O vacancy in amorphous In–Hf–Zn–O with a cation ratio In:Hf:Zn of 3:1:2 (mean over 3 sites with 2 In + 2 Zn around the O site) was studied in hybrid DFT (HSE06) (remark: a learned potential made the glass; not checked against measurements; the RPA puts such levels lower in energy; some of its traps are shallow in r2SCAN, and may ionise in a larger cell; leaves out sites that trap nothing; at some sites another trap is over 1 eV lower), where its thermodynamic transition level ε(+2/0) measured downwards from the CBM, after any downhill hop in each charge state equals -0.23 eV and its +2/0 transition level below the conduction band, with both charges kept at one site equals 0.08 eV.